DFT results

## the transition state of the gas-phase silylation Pt(CH3)2(CO)2 + Si2H6 → Pt(SiH3)(CH3)(CO)2 + SiH3CH3, singlet path, step 2 of 2
ωB97X-D3(BJ) results
Pt-C distance (bond that the reaction breaks): 2.40 Å
Pt-C Mayer bond order (bond that the reaction breaks): 0.29
Si-Si distance (bond that the reaction breaks): 3.32 Å
Si-Si Mayer bond order (bond that the reaction breaks): 0.00
Pt-Si distance (bond that the reaction forms): 2.36 Å
Pt-Si Mayer bond order (bond that the reaction forms): 0.81

## gas-phase protolysis Pt(CH3)Cp(OH)2 + H2O → PtCp(OH)3 + CH4
ωB97X-D3(BJ) results
Pt-C distance (reacting bond in the first reactant): 2.04 Å
Pt-C Mayer bond order (reacting bond in the first reactant): 0.93
Hirshfeld charge on the Pt in the first reactant: 0.59 e
H-O distance (reacting bond in the second reactant): 0.96 Å
H-O Mayer bond order (reacting bond in the second reactant): 1.00

## the gas-phase insertion Pt(MeCp)(CH3)3 + SiF2 → Pt(SiF2CH3)(MeCp)(CH3)2
ωB97X-D3(BJ) results
Pt-C distance (reacting bond in the first reactant): 2.05 Å
Pt-C Mayer bond order (reacting bond in the first reactant): 0.95
Hirshfeld charge on the Pt in the first reactant: 0.49 e

## intermediate of the gas-phase protolysis Pt(CH3)3Cp + HI → Pt(CH3)2CpI + CH4, singlet state, with the old Pt-C and the new H-C as its only reacting bonds
ωB97X-D3(BJ) results
Pt-C distance (bond that the reaction breaks): 2.50 Å
Pt-C Mayer bond order (bond that the reaction breaks): 0.37
H-I distance (bond that the reaction breaks): 2.74 Å
H-I Mayer bond order (bond that the reaction breaks): 0.14
Pt-I distance (bond that the reaction forms): 3.78 Å
Pt-I Mayer bond order (bond that the reaction forms): 0.16